Simulation summary

According to r2SCAN+rVV10, monoclinic CaCo₂O₄ (calcium cobalt oxide) in P2₁/m (partner: Pd(001)) has an adhesion energy per unit area on Pd(001) calculated with r2SCAN+rVV10 of 1.70 J m⁻², an adhesion-to-cohesion ratio for contact with palladium (001) at the r²SCAN-rVV10 level of 0.41 and a γ_int with Pd(001) (r²SCAN+rVV10) of 1.98 J m⁻².
According to r2SCAN+rVV10 with HSE06 band edges, SrMoO₄(001) on SrMg₂As₂(0001) has a valence band offset ΔEv (positive if lower in SrMg₂As₂) of -4.14 eV and a conduction band offset ΔEc (positive if lower in SrMg₂As₂) of -0.818 eV.
According to DFT (r2SCAN), CdZn4Si2O8(O2) in C2221 has a ρ_calc of 4.47 g/cm^3, an E_compound − E_competing phases of 124 meV atom⁻¹ and a crystal binding energy relative to isolated atoms of 4.52 eV/atom.
According to r2SCAN+rVV10, PtCoO₂(0001) on Na(111), coincidence cell 4 has an ideal work of separation of 3.63 J m⁻², a shortest film–substrate distance of 2.13 angstrom and a ΔΦ (PtCoO₂ relative to Na) of 5.22 eV.
According to r2SCAN+rVV10 with HSE06 band edges, V₂O₅(001) on CrSBr(001) has a valence band offset ΔEv (positive if lower in CrSBr) of -2.02 eV and a conduction band offset ΔEc (positive if lower in CrSBr) of -0.919 eV.
At the r2SCAN+rVV10 level, F-43m ZnSe(110) on Ia-3 Pr2O3(110) shows an ideal work of separation of 1.29 J m⁻², a shortest film–substrate distance of 1.93 angstrom and an interface dipole potential of 2.60 eV.
At the r2SCAN+rVV10 level, Li₂ZrF₆(101̄0) on ferroelectric orthorhombic HfO₂(110) shows an ideal work of separation of 1.20 J m⁻², a shortest film–substrate distance of 1.86 angstrom and an interface dipole potential of -0.573 eV.
At the r2SCAN+rVV10 with HSE06 band edges level, MgI₂(0001) contacted by Pb(111) (remark: this method failed a lab check: a barrier's change between two metals on one substrate) shows a Schottky barrier Φn of 0.988 eV and a Schottky barrier Φp of 3.15 eV.
According to r2SCAN+rVV10, BaSnO₃(100) on CaS(100) has an ideal work of separation of 1.88 J m⁻², a shortest film–substrate distance of 2.50 angstrom and an interface dipole potential of -0.350 eV.
At the r2SCAN+rVV10 level, tetragonal In₃ClF₂ in P4/nmm shows a theoretical energy gap of 0.72 eV.
At the r2SCAN+U level, tetragonal Na₂FeAlO₄ (sodium iron aluminum oxide) in P4₁ shows a highest magnetic moment on any atom of 3.73 Bohr magnetons, a net magnetization of 0.00 T and an E(lowest non-FM order) − E(FM) of -158 meV per magnetic atom.
According to r2SCAN+rVV10 with HSE06 band edges, P-31c Ti6O(10-10) on R-3c GaF3(01-12) (remark: this method failed a lab check: a barrier's change between two metals on one substrate) has a Schottky barrier Φn of 0.688 eV and a Schottky barrier Φp of 7.07 eV.
According to r2SCAN+rVV10 with HSE06 band edges, NaCl(100) on Ca₃WO₆(001) has a valence band offset ΔEv (positive if lower in Ca₃WO₆) of -0.901 eV and a conduction band offset ΔEc (positive if lower in Ca₃WO₆) of 1.17 eV.
At the r2SCAN+rVV10 with HSE06 band edges level, AlAs(110) contacted by LaPt₂(110) (remark: this method failed a lab check: a barrier's change between two metals on one substrate) shows a Schottky barrier Φn of 0.897 eV and a Schottky barrier Φp of 1.08 eV.
At the r2SCAN+rVV10 with HSE06 band edges level, NdGaO₃(110) on Te₂O₅(001) (remark: 4f levels left out) shows a valence band offset ΔEv (positive if lower in Te₂O₅) of 0.719 eV and a conduction band offset ΔEc (positive if lower in Te₂O₅) of 3.06 eV.
According to DFT (r2SCAN), a (0001)-oriented surface of trigonal Cs₃ScNb₂O₈ (cesium scandium niobium oxide) in P3̄m1 has an E_vac − E_VBM of 5.67 eV.